With HSE06+D3, we obtain for monoclinic C$_3$ClN (P2$_1$/m) (at a pressure of 4.5 GPa) an a-axis length of 4.659 Å, a b-axis length of 5.481 Å, a unit cell dimension c of 5.721 Å, a mass density of 1.977 g cm⁻³, an average distance from each atom to its closest neighbor of 1.263 Å and a d$_{min}$(C–first shell) of 1.158 Å.

Calculations on trigonal Sn$_5$Ge$_{10}$C (P3m1) with r2SCAN meta-GGA yield a mass density of 5.491 g cm⁻³, an average distance from each atom to its closest neighbor of 2.467 Å, an a-axis length of 4.122 Å, a unit cell dimension c of 27.37 Å and an average distance from the C site to its 4 nearest neighbors of 2.333 Å.